| compound | space group | method | VRH shear modulus G [GPa] | E_Hill [GPa] | elastic stiffness c11 [GPa] | elastic stiffness c12 [GPa] | elastic stiffness c44 [GPa] | ν_H |
|---|---|---|---|---|---|---|---|---|
| CuIn2O4 | Fd-3m, No. 227 | MACE-MPA-0 (machine-learned potential) | 41.21 | 109.9 | 150.8 | 90.18 | 50.63 | 0.334 |